1. initially bare TiN(100) with 11.2 O_N substitutions per nm², recoil ejection of Ti from the surface, 5.955 eV Ti recoil perpendicular to and away from the surface, site 0.88 Å below the outermost atom, 5 Ti–O surface bonds, cell area 0.71 nm², 0 K, one run: r2SCAN molecular dynamics max. Ti restoring force 2.27 eV/Å, height gained by the titanium atom at the force maximum 1.48 Å, emission angle with respect to the normal at the moment the titanium escapes the surface 48 degrees, tangential kinetic energy of the titanium atom as it breaks free of the surface 0.24 eV, total kinetic energy of the slab atoms at the moment the Ti comes clear 0.51 eV, largest displacement of any substrate atom when the titanium atom breaks free of the surface 0.26 Å